Computed values

- bare Ru(0001), methoxo(methyl)bis(methylcyclopentadienyl)hafnium adsorbed on a full inhibitor layer of acetic acid (bound by AcOH → C2H3O2* + ½ H2; 7.6 per nm²), 1.57 nm² cell: transition-state theory on optB88-vdW//r2SCAN+rVV10 (remark: not checked against measurements; with estimated vibrations) log10 of the rate constant of molecular desorption in s⁻¹ (150 °C) 10.6, log10 of the rate constant of molecular desorption in s⁻¹ (250 °C) 12.2